Computed values

Q: What does DFT-PBEsol give for orthorhombic SnHfO₄ (Cmmm) (under 7.5 GPa pressure)?
A: The lowest optical phonon at the zone centre (negative if imaginary) is 83.01 cm⁻¹ and the mean electronic relative permittivity is 4.448.

Q: What does BLYP give for rhombohedral ordered Na₀.₅Li₀.₅TaO₃ (R32)?
A: The volume is 11.9 Å³ per atom.

Q: What does DFT-PBE give for cubic NiO₂ (Fd3̄m) (biaxial ε∥ = -2%, (001) plane)?
A: The volume is 10.4 Å³ per atom.

Task: estimate the SevenNet-l3i5 (machine-learned potential) result for Ag2CdGeO4 (P-3m1) (remark: doubtful: it includes the strain energy of another functional's geometry).
Answer: energy of formation -0.62 eV per atom

Task: estimate the DFT-PBE result for rhombohedral ordered Sn₀.₁₂₅Si₀.₈₇₅C (R3m).
Answer: lattice constant a 3.156 Å, lattice constant c 62.22 Å, density 3.818 g/cm³ and mean distance to the nearest neighbour 1.903 Å

Task: estimate the PBE0@PBE result for orthorhombic Sn₄Ge₂HfSiO₁₆ (Fmmm) ([001], [010] shear strain component = +3.6%).
Answer: calculated smallest direct gap 3.977 eV

Task: estimate the DFT-PBEsol result for rhombohedral Nb₃HfN₄ (R3̄m).
Answer: density of states within about 0.2 eV of the Fermi level 0.427 states/eV per atom

Task: estimate the DFT-PBE result for orthorhombic ordered Ge₀.₇₅Si₀.₂₅O₂ (Immm) (uniaxial strain ∥ [100]: -3.6%).
Answer: mean electron mass 0.30 electron masses

Q: What does DFT-PBEsol give for orthorhombic In₂Sc₂YN₅ (Imm2)?
A: The energy of formation is -1.09 eV per atom.

Task: estimate the DFT-PBEsol result for orthorhombic AlGaNSb (Pmm2).
Answer: density of states within about 0.2 eV of the Fermi level 0.322 states/eV per atom and mean Fermi velocity 7.163 10⁵ m/s

Q: What does PET-OMat-S (machine-learned potential) give for hexagonal ordered Sn₁.₅Si₁.₅P₄ (P6̄) (under 1.5 GPa pressure)?
A: The volume is 24.8 Å³ per atom.

Q: What does SevenNet-l3i5 (machine-learned potential) give for monoclinic Sn₃AgAu (C2) (uniaxial strain ∥ [100]: +4.5%)?
A: The uniaxial stress, positive in tension is 0.886 GPa.